{"formula": "K-doped, O-deficient tetragonal ZrO2 (P42/nmc) with K on 6.25% of cation sites and compensating vacancies on 4.69% of O sites", "case": "zero external stress, random alloy modelled by one Zr30K2O61 SQS", "xc": "r²SCAN+rVV10", "remark": "the tetragonal cell is distorted, and is tetragonal only on average; nearer to cubic than to tetragonal", "effective coordination of K atoms": 6.8, "average length of bonds to K [Å]": 2.595, "effective coordination of Zr atoms": 6.6, "average length of bonds to Zr [Å]": 2.145, "effective coordination of O atoms": 3.4, "average length of bonds to O [Å]": 2.150}